First-principles data

SiO2(101) (α-cristobalite, single SiOH: 4.9 nm⁻²), surface O atom (bonded to H and Si, and to Ti of the adsorbate; 0.1 Å above the adsorbate-free surface's top heavy atom) beside intact adsorbed Ti(OEt)4, at a coverage of 0.61/nm²
functional: r2SCAN+rVV10
oxygen–hydrogen bond length: 0.97 Å
oxygen–silicon bond length: 1.64 Å
d(O–Ti_ads): 2.43 Å

perovskite SrTiO3 with 1 Zr for Ti in 4 formula units, (001) film clamped to the lattice of SrRuO3, space group P4, pseudocubic axes a ≤ b, single domain at 0 K and fixed strain
functional: r2SCAN+rVV10 with PBEsol's Born charges and ε∞
remark: this method missed its lab check; functionals give different space groups; for one orientation of the dopants; the cell is polar, so this may be a frozen ferroelectric's response; omits the quantum motion that keeps real SrTiO3 non-polar
isotropic average of the static dielectric tensor: 290
static dielectric constant εs normal to the film plane: 42.1
static κ along the a axis: 414
total (electronic + ionic) dielectric constant along b: 414
static k value in the c direction: 42.1

a-Al2O3 with OH coverage of 7.2 nm⁻², Al atom (bonded to C and 2 Cl, and to O of the surface) of intact adsorbed AlMeCl2, at a coverage of 0.90/nm²
functional: HSE06 ΔSCF on r2SCAN+rVV10 geometries
remark: its lab check passed, but had no case like this; one small patch, and a learned potential made the glass; the surface is metastable, as it has a lower form
aluminum 2p3/2 core-electron binding energy shift (ΔCEBE) from the same level in the substrate: 0.35 eV

gaseous MnBr(CO)5, name: bromopentacarbonylmanganese
functional: ωB97M-V//ωB97X-D3(BJ)
RMS radius of the excess-electron orbital in the relaxed anion: 2.1 Å